DFT results

LDA run on Zr₃Ag₃Cd₂ in Pmm2 (remark: doubtful: it includes the strain energy of another functional's geometry) finished: ΔH_f = -0.02 eV per atom